DFT results

Calculations on a Cl atom (bonded to B, and to Hf of the surface; Cl-B 1.87 Å, Cl-surface Hf 3.00 Å) of intact adsorbed BCl3 on F-terminated amorphous HfO₂ (6.7 F nm⁻²) (coverage 0.84 per nm²) with HSE06 ΔSCF on r2SCAN+rVV10 geometries (remark: not checked against measurements; one small patch, and a learned potential made the glass; the surface is metastable, as it has a lower form) yield a Cl 2p3/2 BE shift (reference: Cl attached to B in BCl₃ vapor) of -2.06 eV.